We ran r2SCAN on non-crystalline Fe<sub>0.7</sub>B<sub>0.24</sub>P<sub>0.06</sub> (remark: a learned potential made the glass) and found that its density ρ is 7.063 g/cc and its formation energy per atom is -0.0484 eV per atom. When Si<sub>0.85</sub>Na<sub>0.15</sub>O<sub>x</sub> glass is calculated with r2SCAN (remark: a learned potential made the glass), the static dielectric constant ε<sub>0</sub> is 4.32. When Al<sub>0.66</sub>Zr<sub>0.25</sub>Hf<sub>0.09</sub>O<sub>x</sub> glass is calculated with r2SCAN with HSE06's shift (remark: a learned potential made the glass), the calculated Tauc bandgap E<sub>g</sub> is 5.58 eV and the real part of the refractive index at 633 nm is 1.887. When Se<sub>0.52</sub>Sb<sub>0.2</sub>Si<sub>0.17</sub>As<sub>0.11</sub> glass is calculated with HSE06 (remark: a learned potential made the glass), the calculated bandgap without tail states is 2.21 eV. When a-SiC:H (58 at.% Si, 37 at.% C and 5 at.% H, 2.605 g/cc) is calculated with r2SCAN with HSE06's shift (remark: a learned potential made the glass; this method failed a lab check: refractive index), the real part of the refractive index at 633 nm is 3.170. We ran r2SCAN on SnHfO<sub>x</sub> glass (Sn:Hf = 71:29) (remark: a learned potential made the glass) and found that its static dielectric constant ε<sub>0</sub> is 16.0. We ran r2SCAN on amorphous Si57Al23Ge20 oxide (remark: a learned potential made the glass) and found that its static dielectric constant ε<sub>0</sub> is 4.98. When Al<sub>0.5</sub>Si<sub>0.23</sub>La<sub>0.15</sub>Y<sub>0.12</sub>O<sub>x</sub> glass is calculated with r2SCAN (remark: a learned potential made the glass), the calculated energy gap including band tails is 4.36 eV. We ran r2SCAN+rVV10 on amorphous In88W12 oxide (remark: a learned potential made the glass) and found that its density ρ is 6.987 g/cc, its E is 97.8 GPa, its cation coordination number (mean) is 5.70, its mean bond length ⟨d⟩ is 2.127 Å and its formation energy per atom is -1.87 eV per atom. When amorphous Si83B17 oxynitride with 39% N is calculated with r2SCAN (remark: a learned potential made the glass), the static dielectric constant ε<sub>0</sub> is 5.02. When Nb<sub>0.78</sub>Ga<sub>0.15</sub>Si<sub>0.07</sub>O<sub>x</sub> glass is calculated with r2SCAN with HSE06's shift (remark: a learned potential made the glass), the calculated Tauc bandgap E<sub>g</sub> is 4.19 eV and the real part of the refractive index at 633 nm is 2.087. When non-crystalline Fe<sub>0.81</sub>B<sub>0.13</sub>Y<sub>0.06</sub> is calculated with r2SCAN (remark: a learned potential made the glass), the density ρ is 7.082 g/cc, the average atomic coordination is 12.1, the mean bond length ⟨d⟩ is 2.569 Å and the formation energy per atom is 0.0586 eV per atom. We ran r2SCAN+rVV10 on HfTiO<sub>x</sub> glass (Hf:Ti = 51:49) (remark: a learned potential made the glass) and found that its density ρ is 6.911 g/cc, its E is 122 GPa, its cation coordination number (mean) is 6.08, its mean bond length ⟨d⟩ is 2.031 Å and its formation energy per atom is -3.51 eV per atom. We ran r2SCAN on Al<sub>0.71</sub>Si<sub>0.18</sub>Na<sub>0.11</sub>O<sub>x</sub> glass (remark: a learned potential made the glass) and found that its static dielectric constant ε<sub>0</sub> is 6.89. When non-crystalline Fe<sub>0.59</sub>B<sub>0.2</sub>Y<sub>0.14</sub>Ga<sub>0.07</sub> is calculated with r2SCAN (remark: a learned potential made the glass), the density ρ is 6.512 g/cc, the average atomic coordination is 11.5, the mean bond length ⟨d⟩ is 2.621 Å and the formation energy per atom is -0.0270 eV per atom. When amorphous C60H23Si9O8 at 2.259 g/cm³ is calculated with r2SCAN+rVV10 (remark: a learned potential made the glass), the E is 176 GPa, the average atomic coordination is 3.24, the mean bond length ⟨d⟩ is 1.549 Å, the formation energy per atom is -0.0869 eV per atom and the mean normal stress (positive in compression) is 4.5 GPa. When amorphous As37Se34Te29 is calculated with r2SCAN (remark: a learned potential made the glass), the static dielectric constant ε<sub>0</sub> is 16.9. We ran r2SCAN with HSE06's shift on amorphous Ge34Se45Te21 (remark: a learned potential made the glass; this method failed a lab check: Tauc gap, between like materials) and found that its calculated Tauc bandgap E<sub>g</sub> is 1.03 eV. When hafnium lanthanum oxynitride glass (Hf<sub>0.54</sub>La<sub>0.46</sub>O<sub>1.423</sub>N<sub>0.232</sub>) is calculated with r2SCAN with HSE06's shift (remark: a learned potential made the glass), the calculated Tauc bandgap E<sub>g</sub> is 4.09 eV and the real part of the refractive index at 633 nm is 2.165. When Si<sub>0.51</sub>P<sub>0.23</sub>Al<sub>0.21</sub>B<sub>0.05</sub>O<sub>x</sub> glass is calculated with r2SCAN with HSE06's shift (remark: a learned potential made the glass), the calculated Tauc bandgap E<sub>g</sub> is 7.40 eV and the real part of the refractive index at 633 nm is 1.474. We ran r2SCAN with HSE06's shift on Y<sub>0.5</sub>Nb<sub>0.22</sub>Al<sub>0.2</sub>La<sub>0.08</sub>O<sub>x</sub> glass (remark: a learned potential made the glass) and found that its calculated Tauc bandgap E<sub>g</sub> is 4.55 eV and its real part of the refractive index at 633 nm is 2.014. We ran r2SCAN with HSE06's shift on silicon aluminum oxynitride glass (Si<sub>0.78</sub>Al<sub>0.22</sub>O<sub>0.738</sub>N<sub>0.768</sub>) (remark: a learned potential made the glass) and found that its calculated Tauc bandgap E<sub>g</sub> is 5.24 eV and its real part of the refractive index at 633 nm is 1.815. When Si<sub>0.57</sub>Ba<sub>0.18</sub>B<sub>0.13</sub>Y<sub>0.12</sub>O<sub>x</sub> glass is calculated with r2SCAN+rVV10 (remark: a learned potential made the glass), the density ρ is 3.404 g/cc, the E is 58.0 GPa, the cation coordination number (mean) is 4.87, the mean bond length ⟨d⟩ is 2.076 Å and the formation energy per atom is -3.12 eV per atom. When Y<sub>0.59</sub>Hf<sub>0.25</sub>Zr<sub>0.16</sub>O<sub>x</sub> glass is calculated with r2SCAN+rVV10 (remark: a learned potential made the glass), the density ρ is 6.284 g/cc, the E is 135 GPa, the cation coordination number (mean) is 6.29, the mean bond length ⟨d⟩ is 2.221 Å and the formation energy per atom is -3.80 eV per atom.